Calculated properties

When an O atom (bonded to 1 In and 2 Ga; 3.15 Å from the defect) at an O vacancy holding two H (charge +2; as one H on metal and a hydroxyl; the missing O was bonded to 2 In and 1 Ga; nearest metals Ga at 1.9 Å, In at 2.1 Å, In at 2.2 Å, Ga at 3.2 Å and Ga at 3.2 Å) in amorphous In-Ga-Zn-O (In:Ga:Zn = 1:3:2) is calculated with r²SCAN (remark: not checked against measurements; a learned potential made the glass; without the cell's charged background, about 0.2 eV higher per unit of positive charge; with the core hole its sign may differ), the initial-state contribution to the O 1s binding energy shift from the average over O atoms in the defect-free film is 0.58 eV and the change in the atom's initial-state O 1s binding energy on introducing the defect is 0.19 eV. We ran HSE on substitutional Sn on the Dy site in cubic Dy2O3 (substitutional site 8a, coordination number 6 with O ligands, mean bond length at the site 2.28 Å) (remark: this method missed its lab check) and found that its maximum stable charge state, q<sub>max</sub> is 1 e and its lowest stable charge state q is -1 e. We ran PBEsol ΔSCF on r2SCAN+rVV10 geometries on a C atom (bonded to H, N and 2 C; one of 2 alike) of intact adsorbed SiH3(NiPr2) on clean NiAl(110) (adsorption density 1.08 nm⁻²) (remark: not checked against measurements; partly dissociated, with a bond stretched by over 18%; the hole is probably overscreened in this small cell) and found that its core-level C 1s binding-energy shift (relative to C bonded to H, N and 2 C in gaseous SiH3(NiPr2), after adding the adsorbate-free surface's work function) is -0.90 eV. We ran r²SCAN on an O atom (neighbours Zn at 1.95 Å (which has 3 O), Zn at 1.99 Å (4 O), In at 2.07 Å (4 O); 2.84 Å from the defect) at an O vacancy holding one H (charge +1; as H on metal; the missing O was bonded to 1 In, 1 Ga and 2 Zn; nearest metals Zn at 2.0 Å, Zn at 2.0 Å, Ga at 2.2 Å, In at 2.9 Å and Zn at 3.1 Å) in amorphous In-Ga-Zn-O (In:Ga:Zn = 2:1:2) (remark: such values missed their lab check; a learned potential made the glass; includes a lasting rearrangement of the glass) and found that its ¹⁷O C_Q is 2.09 MHz and its quadrupolar asymmetry parameter η<sub>Q</sub> is 0.63. We ran rev-vdW-DF2//r2SCAN+rVV10 on the reaction OH(surface) + HBr(g) → Br(surface) + H2O(g) on OH-covered am-Al<sub>2</sub>O<sub>3</sub> in a rearranged geometry, with 5.4 × 10¹⁴ OH/cm² replaced by Br (simulation cell with a 1.11 nm² cross-section parallel to the surface) (remark: not checked against measurements; a rebuilt layer, which a real surface needn't reach; one patch of a glass that a learned potential made) and found that its ΔE<sub>r</sub> averaged over coverage from 0 to this value is 0.08 eV and its mean ΔE<sub>rxn</sub> from 3.6 nm⁻² up to this coverage is 0.40 eV. We ran RPBE//rev-vdW-DF2 on *CCHCHC(CH)CHC + *O → *CCHCHC(C)CHC + *OH on Ru(0001) and found that its activation energy relative to the separately adsorbed reactants is 1.58 eV. When the gas-phase reaction Al(iPr-amd)(CH3)2 → Al(iPr-amd) + C2H6 (iPr-amd: N,N'-diisopropylacetamidinate) is calculated with PBE0-D3(BJ) (remark: not checked against measurements), the Δ<sub>r</sub>H(298 K) is 192.0 kJ mol⁻¹ and the Δ<sub>r</sub>S(298 K, 1 bar) is 144 J/(mol K). We ran r²SCAN on N interstitial migration in orthorhombic rhodium silicide (Pnma) (highest saddle point along the three-dimensional migration path, N adjacent to 2 Si and 2 Rh) and found that its q<sub>Bader</sub>(N) is -1.76 e and its N Bader volume is 10.2 Å3.